First-principles data

Ge(111) capped by a monolayer of F, one on each topmost Ge, etch step Br2(g) → Br (on a further Ge) + Br (on the site's own Ge), with the surface's Ge-Ge and Ge-Ge (the named bond) parted (the first reaction of Br2 near the Ge-Ge back bond of (*Ge)2GeF2; once the site has reacted with 1 F2), lateral cell area of 1.25 nm² by r²SCAN+rVV10 (remark: this method missed its lab check on barriers; an adsorbed atom starts beneath the surface; another bond may react more easily) -> ΔE‡ relative to the adsorbed state 0.88 eV, transition-state energy relative to the separated reactants 0.57 eV, activation energy of the reverse reaction 1.41 eV, effective barrier, defined as the largest rise from any state to a later state 0.88 eV
clean InN(0001) with a 2×2 In-adatom reconstruction, reaction Al(CH3)3(g) → Al(CH3)2* + CH3* (dissociative adsorption; Al(CH3)2 goes to the In rest atom and CH3 to the In adatom) at an adatom and the nearest rest atom (bare In and bare In), 1.30 nm² slab cell by rev-vdW-DF2//r²SCAN+rVV10 (remark: r2SCAN+rVV10 missed its lab check on barriers) -> E_act, greatest rise from an energy minimum to a first-order saddle point 0.35 eV, Eb,rev from an intermediate state 0.13 eV, energetic span of the reaction path (largest rise from any state to a later one) 0.36 eV
amorphous SiO2 with 4.1 OH per nm², reaction O-H* + O-NbF4* → (O)2NbF3* + HF (later ligand exchange; following O-H* + NbF5 → O-NbF4* + HF; the grafted Nb is bonded to one O and one OH of the surface), 1.45 nm² cell by RPBE//r²SCAN+rVV10 (remark: r2SCAN+rVV10 missed its lab check on barriers; a lower path may exist; one patch of a glass that a learned potential made; the saddle may be that of another motion) -> E_act 1.03 eV, activation energy of the reverse reaction starting from the adsorbed products 0.04 eV, maximum uphill energy along the full pathway through desorption, from any state to any later one 1.03 eV
β-Si3N4(0001) (F: 6.0 nm⁻², NH: 6.0 nm⁻²), etch step (*N)SiF3 + HF(g) + NH3(g) → *NH + NH3(g) + SiF4(g) (HF breaking the last Si-N back bond, with NH3 as the proton's relay; once the site has reacted with 2 HF), periodic slab with a lateral area of 1.50 nm² by HSE06-D3(BJ)//r²SCAN+rVV10 with a CCSD(T) cluster correction (remark: r2SCAN+rVV10 missed its lab check on barriers) -> intrinsic activation barrier (referenced to the adsorbed reactants) 1.20 eV, transition-state energy relative to the separated reactants 0.14 eV, reverse barrier height measured from the adsorbed product state 1.64 eV, largest forward energy span between any two states of the reaction profile, including desorption 1.20 eV
InF3 (01-12), ligand transfer F* + TiCl4 → Cl* + TiFCl3, which hands Cl to a top In atom (originally bonded to 6 F; already with 2 Cl in place of as many F), lateral cell area of 1.17 nm² by ωB97M-V//r²SCAN+rVV10 (remark: r2SCAN+rVV10 missed its lab check on barriers; a lower path may exist; no saddle was found; the ligand ends on another atom) -> ΔE‡ relative to the adsorbed state 1.64 eV
non-crystalline ZnSnO3, reaction Sn-O + H2O → Sn-OH + H-O of one molecule with one Sn-O bond, for the bond with the lowest-lying transition state identified by r²SCAN on r²SCAN+rVV10 geometries (remark: barely checked against measurements; a learned potential made the glass; probably about 0.2 eV too low, to judge by coupled cluster on molecules; the search is unsure in glasses with a metal; the molecule may have easier ways to react; the attacked bond doesn't fully break) -> ETS − E(lowest state of the molecule beside the bond) 0.76 eV
clean GaAs(110), reaction AsH2C(CH3)3(g) → AsHC(CH3)3* + H* (dissociative adsorption; AsHC(CH3)3 goes to the Ga atom and H to the As atom) at two top atoms that face each other across a trough (bare Ga and bare As), 1.35 nm² cell by r²SCAN+rVV10 (remark: this method missed its lab check on barriers) -> transition-state energy relative to the adsorbed state 0.59 eV, transition-state energy relative to the separated reactants -0.43 eV, activation energy of the reverse reaction 0.09 eV
bare Pt(111), reaction Br* + H* → HBr (ligand's removal by adsorbed hydrogen; following HBr → Br* + H*), 1.07 nm² cell by r²SCAN+rVV10 (remark: not checked against measurements; its electronic state is in doubt; the products lie above the transition state; the saddle covers only part of the step; the saddle may be that of another motion) -> E_act 0.17 eV, maximum uphill energy along the full pathway through desorption, from any state to any later one 1.81 eV
bare wz-ZnO(10-10) surface, reaction SiH(NMe2)3 → SiH(NMe2)2* + NMe2* (dissociative adsorption), 1.34 nm² slab cell by rev-vdW-DF2//r²SCAN+rVV10 (remark: r2SCAN+rVV10 missed its lab check on barriers; a lower path may exist; crowded by its periodic images; the saddle may be that of another motion) -> transition-state energy relative to the adsorbed state 0.32 eV, transition-state energy relative to the separated reactants -1.72 eV, activation energy of the reverse reaction 0.01 eV, energetic span of the reaction path (largest rise from any state to a later one) 0.32 eV
CdF2 (111), ligand transfer F* + SiHCl(CH3)2 → Cl* + SiHF(CH3)2, which hands Cl to a top Cd atom (originally bonded to 7 F), lateral cell area of 1.50 nm² by r²SCAN+rVV10 (remark: this method missed its lab check on barriers) -> ΔE‡ relative to the adsorbed state 0.22 eV, transition-state energy relative to the separated reactants -0.35 eV, Ea,rev (from the adsorbed products) 1.28 eV
bare ZnS(110) of the F4̄3m zinc-blende polymorph, etch step *SH + *SH → *S + H2S(g) (H2S forming from SH and a neighbouring SH; once the site has reacted with 2 HBr), lateral cell area of 1.22 nm² by r²SCAN+rVV10 (remark: not checked against measurements; the initial surface may have a lower form) -> E_act 1.17 eV, Ea,rev (from the adsorbed products) 1.12 eV
otherwise clean GaN(10-10), reaction N2H4(g) + Cl* → N2H3* + HCl(g) (exchange with a surface group; the molecule's H atom bonds to the surface group's Cl atom, and the rest of the molecule stays on the surface) at a surface Ga atom, a neighbouring N bears H, 1.32 nm² cell by ωB97M-V//r²SCAN+rVV10 (remark: not checked against measurements; a lower path may exist; the products lie above the transition state; the saddle covers only part of the step; the saddle may be that of another motion) -> transition-state energy relative to the adsorbed state 1.72 eV, transition-state energy relative to the separated reactants -0.59 eV, maximum uphill energy along the full pathway through desorption, from any state to any later one 2.77 eV
(2×1)-reconstructed Si0.5Ge0.5(100) surface with each dimer atom terminated by one hydrogen atom, etch step (*Ge)2(*SiH)Ge• + XeF2(g) → (*Ge)2(*SiH)GeF + XeF(g) (the dangling bond taking F from XeF2), periodic slab with a lateral area of 1.22 nm² by r²SCAN+rVV10 (remark: this method missed its lab check on barriers; no saddle was found; one random arrangement of the alloy; semilocal DFT tends to lower or remove radicals' barriers; the barrier from the intact adsorbed state is unknown) -> E_act (measured from the beginning of the reaction pathway) 0.00 eV
otherwise bare GaP(110) surface, reaction PH3(g) + Cl* → PH2* + HCl(g) (exchange with a surface group; the molecule's H atom bonds to the surface group's Cl atom, and the rest of the molecule stays on the surface) at a surface Ga atom, next to one H-capped P atom, supercell area 1.25 nm² by RPBE//r²SCAN+rVV10 (remark: not checked against measurements; the barrier may be largely the molecule's release from another site; the saddle may be that of another motion) -> transition-state energy above the adsorbed reactants 1.43 eV, transition-state energy relative to the separated reactants 1.00 eV, Ea,rev (from adsorbed products) 0.00 eV, maximum rise in energy from any state to a later one on the full reaction and desorption profile 1.43 eV
Si(100)-2×1 slab with the dangling bond of every dimer atom saturated by one H, reaction Si-H* + AlMeCl2 → Si-AlCl2* + CH4 (ligand exchange on a hydrogen-ended surface), periodic cell with a 1.18 nm² cross section by HSE06-D3(BJ)//r²SCAN+rVV10 with a ωB97M-V cluster correction (remark: not checked against measurements) -> transition-state energy above the adsorbed reactants 1.66 eV, transition-state energy relative to the separated reactants 0.93 eV, Ea,rev (from adsorbed products) 1.73 eV, maximum rise in energy from any state to a later one on the full reaction and desorption profile 1.66 eV
clean rutile TiO2(110) surface, ligand transfer O* + COCl2 → O-COCl* + Cl*, which hands Cl to a top Ti atom (originally bonded to 5 O), lateral cell area of 1.15 nm² by HSE06-D3(BJ)//r²SCAN+rVV10 (remark: not checked against measurements; sensitive to the slab's thickness) -> ΔE‡ relative to the adsorbed state 0.65 eV, transition-state energy relative to the separated reactants -0.25 eV, activation energy of the reverse reaction 2.16 eV, effective barrier, defined as the largest rise from any state to a later state 0.65 eV
amorphous Ta2O5 surface with an OH density of 4.7 nm⁻², reaction O-AlMe(OiPr)* + H2O → O-Al(OH)(OiPr)* + CH4 (co-reactant's ligand exchange; following O-H* + AlMe2(OiPr) → O-AlMe(OiPr)* + CH4; the grafted Al is bonded to one O and one OH of the surface), 1.27 nm² slab cell by HSE06-D3(BJ)//r²SCAN+rVV10 (remark: r2SCAN+rVV10 missed its lab check on barriers; one patch of a glass that a learned potential made) -> transition-state energy relative to the adsorbed state 1.03 eV, transition-state energy relative to the separated reactants 0.28 eV, Eb,rev from an intermediate state 1.92 eV
MgF2 (110), ligand transfer F* + AlCl(CH3)2 → Cl* + AlF(CH3)2, which hands Cl to a top Mg atom (originally bonded to 5 F), lateral cell area of 1.58 nm² by r²SCAN+rVV10 (remark: this method missed its lab check on barriers; no saddle was found; the ligand ends on another atom) -> ΔE‡ relative to the adsorbed state 2.10 eV
(110) ZnF2 with one additional ZnF2 unit, ligand transfer F* + SiCl4 → Cl* + SiFCl3, which hands Cl to the added Zn atom (originally bonded to 5 F), lateral cell area of 1.65 nm² by HSE06-D3(BJ)//r²SCAN+rVV10 (remark: r2SCAN+rVV10 missed its lab check on barriers; a barrierless path may exist) -> ΔE‡ relative to the adsorbed state 0.14 eV, transition-state energy relative to the separated reactants -0.60 eV, Ea,rev (from the adsorbed products) 0.86 eV
InP (111)A (clean, 2x2 reconstruction), reaction Zn(CH3)2(g) → ZnCH3* + CH3* (dissociative adsorption; ZnCH3 goes to the P atom and CH3 to the In atom) at two bonded surface atoms (bare In and bare P), 1.80 nm² slab cell by HSE06-D3(BJ)//r²SCAN+rVV10 (remark: r2SCAN+rVV10 missed its lab check on barriers) -> transition-state energy relative to the adsorbed state 0.06 eV, transition-state energy relative to the separated reactants -0.59 eV, activation energy of the reverse reaction 1.44 eV, energetic span of the reaction path (largest rise from any state to a later one) 0.06 eV
bare GaAs(110), reaction PH3(g) → PH2* + H* (dissociative adsorption; PH2 goes to the Al atom and H to the As atom) at two bonded surface atoms (bare Al and bare As), 1.35 nm² slab cell by HSE06-D3(BJ)//r²SCAN+rVV10 (remark: r2SCAN+rVV10 missed its lab check on barriers) -> transition-state energy relative to the adsorbed state 1.43 eV, transition-state energy relative to the separated reactants 0.27 eV, activation energy of the reverse reaction 1.17 eV
hydroxylated monoclinic HfO2(001), with 7.6 bridging OH per nm², reaction O-H* + (O)2Zr(C5H5)(NMe2)* → (O)3Zr(C5H5)* + HNMe2 (later ligand exchange; following O-H* + ZrCp(NMe2)3 → O-Zr(C5H5)(NMe2)2* + HNMe2 and then O-H* + O-Zr(C5H5)(NMe2)2* → (O)2Zr(C5H5)(NMe2)* + HNMe2; the grafted Zr is bonded to three O of the surface), 1.06 nm² cell by rev-vdW-DF2//r²SCAN+rVV10 (remark: r2SCAN+rVV10 missed its lab check on barriers; a higher saddle may lie on the way) -> barrier height ΔE‡ 0.76 eV, Ea,rev (from adsorbed products) 0.32 eV
fluorine-terminated m-ZrO2(-111) with a F surface density of 18.0 nm⁻², ligand transfer F* + HCOOH → HCOO* + HF, which hands HCOO to a top Zr atom (originally bonded to 5 F and 3 O), lateral cell area of 1.33 nm² by ωB97M-V//r²SCAN+rVV10 (remark: r2SCAN+rVV10 missed its lab check on barriers; the starting site has a lower form; the surface is metastable, as it has a lower form) -> ΔE‡ relative to the adsorbed state 0.89 eV, transition-state energy relative to the separated reactants -0.35 eV, Ea,rev (from the adsorbed products) 0.03 eV
hydroxylated bixbyite In2O3(111), with 3.4 bridging OH per nm², reaction O-H* + InMe2Cl → O-InMeCl* + CH4 (first ligand exchange), 1.78 nm² cell by r²SCAN+rVV10 (remark: this method missed its lab check on barriers; a higher saddle may lie on the way) -> transition-state energy relative to the adsorbed state 1.42 eV, transition-state energy relative to the separated reactants -0.77 eV, activation energy of the reverse reaction starting from the adsorbed products 1.54 eV
fluorinated β-Ga2O3 (010) surface with an F coverage of 11.6 nm⁻², ligand transfer F* + B(OCH3)3 → OCH3* + BF(OCH3)2, which hands OCH3 to a top Ga atom (originally bonded to 3 F and 2 O), lateral cell area of 1.37 nm² by HSE06-D3(BJ)//r²SCAN+rVV10 (remark: r2SCAN+rVV10 missed its lab check on barriers; a higher saddle may lie on the way; a lower path may exist; the saddle may be that of another motion; the surface is metastable, as it has a lower form) -> ΔE‡ relative to the adsorbed state 1.53 eV, transition-state energy relative to the separated reactants -0.31 eV, Ea,rev (from the adsorbed products) 0.07 eV, effective activation energy Ea,eff (largest uphill climb from any state to a later one, desorption included) 1.65 eV
Al2O3 (amorphous, F coverage 7.2 nm⁻²), etch step HCl(g) → Cl (on 1 Al) + H (on 1 O), with the surface's O-Al and O-Al parted (HCl splitting its H-Cl bond, starting over Al and O), periodic slab with a lateral area of 1.11 nm² by RPBE//r²SCAN+rVV10 (remark: not checked against measurements; a lower path may exist; a surface atom is also pulled from its site; one patch of a glass that a learned potential made; the surface is metastable, as it has a lower form) -> intrinsic activation barrier (referenced to the adsorbed reactants) 0.48 eV, transition-state energy relative to the separated reactants 0.21 eV, reverse barrier height 1.17 eV
LiF (100), ligand transfer F* + TiBr4 → Br* + TiFBr3, which hands Br to a top Li atom (originally bonded to 5 F), lateral cell area of 1.18 nm² by rev-vdW-DF2//r²SCAN+rVV10 (remark: r2SCAN+rVV10 missed its lab check on barriers; a lower path may exist; the products lie above the transition state; the saddle covers only part of the step) -> ΔE‡ relative to the initial state 0.17 eV, transition-state energy relative to the separated reactants -0.17 eV, effective activation energy Ea,eff (largest uphill climb from any state to a later one, desorption included) 0.57 eV
clean AlN(0001) with a 2×2 Al-adatom reconstruction, reaction N2H4(g) → NH2* + NH2* (dissociative adsorption; NH2 goes to the Al adatom and NH2 to the Al rest atom) at an adatom and the nearest rest atom (bare Al and bare Al), 1.00 nm² slab cell by r²SCAN+rVV10 (remark: this method missed its lab check on barriers; an electron probably moves on adsorption; the surface has already gained unpaired spins) -> transition-state energy relative to the adsorbed state 0.67 eV